{"compound": "Be1 Cd1 O4 Si1", "space_group": "I-4, #82", "method": "DFT-r2SCAN", "atomic volume [Å3/atom]": 11}
{"compound": "intermetallic BaIn4Bi2", "space_group": "C2/m, #12", "method": "DFT-PBEsol", "atomic volume [Å3/atom]": 30}
{"compound": "As1 Mo1 P1", "space_group": "Pca21, #29", "system": "+1% biaxial strain in the (001) plane", "method": "PET-MAD-S 1.6 (machine-learned potential)", "atomic volume [Å3/atom]": 16}
{"compound": "intermetallic Sc4ZnCuGa2", "space_group": "P4/mmm, #123", "method": "DFT-PBEsol", "atomic volume [Å3/atom]": 18}
{"compound": "Cl6 Pt1 S2", "space_group": "P-1, #2", "system": "at 2 GPa", "method": "PET-OMat-S+D3(BJ) (machine-learned potential)", "atomic volume [Å3/atom]": 22}
{"compound": "Mg2Al6N", "space_group": "Fm-3m", "method": "DFT-HSE06", "atomic volume [Å3/atom]": 16}
{"compound": "LiYbGa", "space_group": "P-6m2", "method": "DFT-PBEsol", "atomic volume [Å3/atom]": 20}
{"compound": "PtN2", "space_group": "Pa-3", "system": "-1.5% biaxial strain in the (111) plane", "method": "N12", "atomic volume [Å3/atom]": 9}
{"compound": "intermetallic MnPdNi", "space_group": "C2/m, #12", "method": "DFT-r2SCAN", "atomic volume [Å3/atom]": 13}
{"compound": "intermetallic WCo4Pt", "space_group": "F-43m, #216", "method": "MACE-MPA-0 (machine-learned potential)", "atomic volume [Å3/atom]": 12}
{"compound": "intermetallic TiTaRe2Mo2", "space_group": "Imm2, #44", "method": "DFT-PBEsol", "atomic volume [Å3/atom]": 16}
{"compound": "ZrCu2Sb (zirconium copper antimonide)", "space_group": "P63/mmc, #194", "method": "DFT-r2SCAN", "atomic volume [Å3/atom]": 17}
{"compound": "PbSi5", "space_group": "Fmm2", "system": "-3% uniaxial strain along [100]", "method": "DFT-r2SCAN", "atomic volume [Å3/atom]": 24}
{"compound": "ordered Mo0.5W0.5S2", "space_group": "P-6m2, #187", "method": "DFT (LDA)", "atomic volume [Å3/atom]": 17}
{"compound": "Fe3 Ga3 Hf1 Ir3 Ti2", "space_group": "Imm2, #44", "method": "DFT-r2SCAN", "atomic volume [Å3/atom]": 14}
{"compound": "VFe2Pt2", "space_group": "C2/m", "system": "+2% uniaxial strain along [010]", "method": "DFT-PBEsol", "remark": "doubtful", "atomic volume [Å3/atom]": 13}
{"compound": "Ca1 Ge8 Mg3 O20", "space_group": "Pm, #6", "method": "rigid-ion Morse (force field)", "atomic volume [Å3/atom]": 11}
{"compound": "MoCr2Ge (molybdenum chromium germanide)", "space_group": "Ama2, #40", "system": "-1% biaxial strain in the (010) plane", "method": "DFT-r2SCAN", "atomic volume [Å3/atom]": 13}
{"compound": "Bi2 Cl1 S4 Y1", "space_group": "C2/m, #12", "system": "at 1.5 GPa", "method": "PET-OMat-S (machine-learned potential)", "atomic volume [Å3/atom]": 24}
{"compound": "Cd2SnO3", "space_group": "P-3m1", "method": "MACE-MPA-0 (machine-learned potential)", "atomic volume [Å3/atom]": 15}
{"compound": "WAlF6 (tungsten aluminum fluoride)", "space_group": "Fm-3m, #225", "method": "MACE-MPA-0 (machine-learned potential)", "atomic volume [Å3/atom]": 15}
{"compound": "YNbS4", "space_group": "I41/a", "method": "DFT-HSE06", "atomic volume [Å3/atom]": 23}
{"compound": "Co2 Ge3 La2 Pb1 Si2", "space_group": "Iba2, #45", "method": "DFT-r2SCAN", "atomic volume [Å3/atom]": 19}
{"compound": "intermetallic HfZr3Ti3Sn", "space_group": "P3m1, #156", "method": "DFT-PBEsol", "atomic volume [Å3/atom]": 20}